First-principles data

low-density a-InGaZnO₄ (ρ = 5.53 g/cm³), Zn atom (neighbours O at 1.90, 1.98 and 2.05 Å; H at 1.63 Å; nearest metal In at 3.26 Å; 1.63 Å from the defect) at an O vacancy holding two H (charge 0; as two H on metals; the missing O was bonded to 1 In, 1 Ga and 1 Zn; nearest metals Zn at 2.6 Å, In at 2.6 Å, Ga at 2.7 Å, Zn at 2.9 Å and Zn at 3.2 Å) by LAK on r2SCAN geometries (remark: such values missed their lab check; a learned potential made the glass) -> quadrupole coupling C_Q of ⁶⁷Zn -15.0 MHz, field-gradient asymmetry η 0.86